PBEsol+DMFT predicts that MgRu₂Ge₂ [No. 139] has a max. long-lived d moment (PM state) of 0.051 μB and a maximum equal-time d-shell moment of 1.420 μB.
PBEsol+DMFT gives a neutral Mg-on-Co antisite defect in Mg₂CoH₅ [No. 129] (32-atom cell) a max. long-lived d moment (PM state) of 0.077 μB and a maximum equal-time d-shell moment of 1.113 μB.
PBEsol+DMFT predicts that Mn on the Pb site (3-fold site) in Pb₃O₄ [No. 135] (1 in 12) has a max. long-lived d moment (PM state) of 3.847 μB and a maximum equal-time d-shell moment of 3.939 μB.
PBEsol+DMFT predicts that Pd₆CuAs [No. 139] has a max. long-lived d moment (PM state) of 0.041 μB, a maximum equal-time d-shell moment of 0.703 μB and a quasiparticle mass enhancement factor m*/mb of 1.071.